DFT results

gaseous SiH2(NiPr2) (name: (diisopropylamido)dihydridosilicon) was studied in ωB97X-D3(BJ), where its zero-point energy E_ZP equals 5.787 eV.
Within ωB97X-D3(BJ), gaseous NiBr2⁺ (doublet, rearranged, cation of: nickel dibromide) (remark: a ground state's spin is unsure) is found to have a zero-point energy E_ZP of 0.043 eV.
Within ωB97X-D3(BJ), gaseous SnH(OH)3 (name: hydridotrihydroxotin) is found to have a zero-point energy E_ZP of 1.268 eV, a lowest vibrational frequency in the harmonic approximation of 107 cm⁻¹ and a harmonic wavenumber of the highest-frequency mode of 3893 cm⁻¹.
Within ωB97X-D3(BJ), gaseous WF5(OiPr)⁺ (doublet, cation of: pentafluoro(isopropoxo)tungsten) (remark: the ion is at best metastable) is found to have a zero-point energy E_ZP of 2.949 eV.
Within ωB97X-D3(BJ), gaseous AlH3(NMe3) (name: trihydrido(trimethylamine)aluminium) is found to have a zero-point energy E_ZP of 3.949 eV.
gaseous Nb(OEt)3⁻ (doublet, anion of: triethoxoniobium) was studied in ωB97X-D3(BJ) (remark: the ion is at best metastable), where its zero-point energy E_ZP equals 5.686 eV.
Within ωB97X-D3(BJ), gaseous SiMe(OH)3⁺ (doublet, cation of: trihydroxy(methyl)silane) is found to have a zero-point energy E_ZP of 2.111 eV.
Within ωB97X-D3(BJ), gaseous OsCp2 (name: bis(cyclopentadienyl)osmium) is found to have a zero-point energy E_ZP of 4.664 eV.
gaseous InCl2(dmp)⁻ (doublet, anion of: dichloro(3-dimethylaminopropyl)indium) was studied in ωB97X-D3(BJ), where its zero-point energy E_ZP equals 4.605 eV.
Within ωB97X-D3(BJ), gaseous TiF4(SMe2)⁻ (doublet, anion of: (dimethyl sulfide)tetrafluorotitanium) is found to have a zero-point energy E_ZP of 2.324 eV.
Within ωB97X-D3(BJ), gaseous Zr(NH2)(NMe2)2⁻ (singlet, anion of: amidobis(dimethylamido)zirconium) is found to have a zero-point energy E_ZP of 5.013 eV.
gaseous SiH3(dmae)⁺ (doublet, rearranged, cation of: (2-dimethylaminoethoxy)silane) was studied in ωB97X-D3(BJ), where its zero-point energy E_ZP equals 4.808 eV.
Within ωB97X-D3(BJ), gaseous WF6(PMe3)⁺ (doublet, in loosely held pieces, cation of: hexafluoro(trimethylphosphine)tungsten) is found to have a zero-point energy E_ZP of 3.526 eV.
gaseous TiI4 (name: titanium tetraiodide) was studied in ωB97X-D3(BJ), where its zero-point energy E_ZP equals 0.097 eV, its lowest vibrational frequency in the harmonic approximation equals 50 cm⁻¹ and its harmonic wavenumber of the highest-frequency mode equals 363 cm⁻¹.
Within ωB97X-D3(BJ), gaseous Mo(NH2)3 (name: triamidomolybdenum) is found to have a zero-point energy E_ZP of 2.026 eV.
gaseous W(OH)2⁺ (quartet, cation of: dihydroxotungsten) was studied in ωB97X-D3(BJ), where its zero-point energy E_ZP equals 0.739 eV, its lowest vibrational frequency in the harmonic approximation equals 42 cm⁻¹ and its harmonic wavenumber of the highest-frequency mode equals 3874 cm⁻¹.
gaseous SeH(OEt)⁻ (doublet, anion of: ethoxohydridoselenium) was studied in ωB97X-D3(BJ), where its zero-point energy E_ZP equals 2.027 eV.
gaseous ZnBr2 (name: zinc dibromide) was studied in ωB97X-D3(BJ), where its zero-point energy E_ZP equals 0.050 eV.
Within ωB97X-D3(BJ), gaseous SnH3(NEt2)⁺ (doublet, cation of: (diethylamido)trihydridotin) is found to have a zero-point energy E_ZP of 4.351 eV.
Within ωB97X-D3(BJ), gaseous SiH3(tBu)⁺ (doublet, cation of: (tert-butyl)silane) is found to have a zero-point energy E_ZP of 3.938 eV.
Within ωB97X-D3(BJ), gaseous IrHCl3⁻ (singlet, anion of: trichlorohydridoiridium) is found to have a zero-point energy E_ZP of 0.303 eV, a lowest vibrational frequency in the harmonic approximation of 83 cm⁻¹ and a harmonic wavenumber of the highest-frequency mode of 2496 cm⁻¹.
gaseous OsF⁺ (quintet, cation of: osmium monofluoride) was studied in ωB97X-D3(BJ), where its zero-point energy E_ZP equals 0.046 eV and its vibrational constant ω_e equals 743 cm⁻¹.
Within ωB97X-D3(BJ), gaseous VO(NH2)2⁺ (singlet, cation of: diamidooxovanadium) is found to have a zero-point energy E_ZP of 1.528 eV, a lowest vibrational frequency in the harmonic approximation of 175 cm⁻¹ and a harmonic wavenumber of the highest-frequency mode of 3606 cm⁻¹.
Within ωB97X-D3(BJ), gaseous ZnMe(GeH3)⁻ (doublet, anion of: (germyl)(methyl)zinc) is found to have a zero-point energy E_ZP of 1.515 eV.